DFT results

[Tersoff (force field)] wurtzite BeO (space group P63mc), +2% biaxial strain in the (10-10) plane, other dimensions held: strain energy Es = 9.662 meV atom⁻¹, mean in-plane stress σ∥ (positive = tensile) = 10.03 GPa
[SCAN+rVV10] TiMoN (space group P4/mmm): N(E) within ~0.2 eV of EF = 0.765 states/eV per atom, average band velocity magnitude at EF = 4.234 10⁵ m/s
[BEEF-vdW] CaZnGa₂Al (space group I-4m2), (001) plane strained biaxially by -1.5%: atomic volume = 19.6 Å³/atom
[HSE06] Ba₂GeO₄ (space group I4/mmm), +2% strain applied along the [001] axis: mean transverse normal strain = -0.474 %
[mBEEF] TaVCrRu (space group P4mm): atomic volume = 13.7 Å³/atom
[mBEEF] HfTi₂SSe₅ (space group P3m1), constrained to the HfSn₂SSe₅ lattice: theoretical Eg (direct) = 0.503 eV
[MN15] Ga₂Al₂As₃Sb (space group Cmm2), +3% strain applied along the [010] axis: atomic volume = 24.4 Å³/atom
[r2SCAN] In₂Ga₃Sb₃As₂ (space group R3m) (remark: without LO-TO splitting): highest optical phonon frequency at Γ = 247 1/cm